Q: What does r2SCAN meta-GGA give for Au2Ge3 (P6_3/mmc, #194)?
A: The unscreened Drude plasma energy is 5.95 eV, the lowest plasmon energy is 14.01 eV, the localised surface plasmon Q factor (−ε_1/ε_2) for 633 nm light is 0.82, the solar absorptance of an opaque sample is 25 %, the visible light transmittance of a 10 nm film is 18 % and the hyperbolic spectral bandwidth Δ(ħω) is 0.00 eV.

Q: What does r2SCAN meta-GGA give for BaNiRuP2 (I-4m2)?
A: The logarithmic derivative of the magnetic moment with respect to volume is 5.37 and the K is 86.2 GPa.

Task: estimate the r2SCAN meta-GGA result for Ba2Pd5P (I4mm, #107).
Answer: ΔE_f -0.71 eV atom⁻¹

Q: What does r2SCAN meta-GGA give for Y4Co4Al (C2/m, #12)?
A: The V_zz(Al) is 2.55 ×10²¹ V/m², the η_Q(Al) is 0.80, the magnitude of the Al quadrupole coupling constant is 9.05 MHz and the maximum aluminum nuclear quadrupole resonance (NQR) frequency is 2.47 MHz.